LDA predicts that Ru2Ni6Si3Ge (Pm) (+1% biaxial strain in the (100) plane) has an electronic DOS in a window of about ±0.4 eV centered on the Fermi energy of 0.627 states/eV per atom.
optB88-vdW gives C12H12S4 (P2_1/c, No. 14) (pressurized to 4 GPa) a hole conductivity effective mass (directional harmonic mean) of 0.658 m_0.
PET-OMAD-S+D3(BJ) (machine-learned potential) predicts that In2Ga2BAs5 (C2) has a formation enthalpy of -0.01 eV atom⁻¹.
PBEsol predicts that NbW4 (I4/m, No. 87) has a V/N of 16.0 Å^3/atom.
SevenNet-l3i5 (machine-learned potential) gives PdSn3P4 (Pc, No. 7) a bulk modulus K of 47 GPa.
vdW-DF2 predicts that CaZnO2 (Pmmn, No. 59) ((001) in-plane biaxial strain of +2.4%) has a CBM effective mass of 0.32 m_0.
r²SCAN predicts that Pd5Zn (P4/mmm, No. 123) has an electronic DOS in a window of about ±0.2 eV centered on the Fermi energy of 1.343 states/eV per atom.
PBEsol gives Zr3ZnP (Cmcm) a θ_D^el of 333.2 K.
HSE06 gives Sr2TaNO3 (Immm, No. 71) ((001)-plane biaxial strain: +3%, cell clamped out of plane) (remark: doubtful: two programs disagree under PBEsol) an elastic strain energy of 27.26 meV per atom.
rMS-RPBEl gives Co21NiPt2 (Immm, No. 71) (pressurized to 6 GPa) an electronic DOS in a window of about ±0.4 eV centered on the Fermi energy of 0.889 states/eV per atom, a near-E_F spin polarization of -67.10 % and a maximum atom-resolved spin moment of 1.828 μ_B.
rVV10 predicts that C10H10Cl2ZnN6O2 (P-1) has a lowest zone-centre optic mode frequency (negative when imaginary) of 30.71 cm^-1.
PBEsol gives Ta4AuHgC2 (P-6m2, No. 187) (in the unit cell of Hf4AuHgC2) an electronic DOS in a window of about ±0.2 eV centered on the Fermi energy of 0.482 states/eV per atom.
LDA predicts that TaRu2Co (Pmm2, No. 25) has an electronic DOS in a window of about ±0.2 eV centered on the Fermi energy of 1.113 states/eV per atom.
r²SCAN predicts that MnH2 (I4/mmm) (remark: not the ground state) has a V/N of 7.1 Å^3/atom.
r²SCAN gives GdPd2P2 (I4/mmm, No. 139) a net spin moment of 1.40 μ_B/atom.
r²SCAN predicts that Hf2SnGeO8 (I-4m2, No. 119) (+1.5% shear deformation between [110] and [001]) (remark: doubtful) has a hole conductivity effective mass (directional harmonic mean) of 1.557 m_0.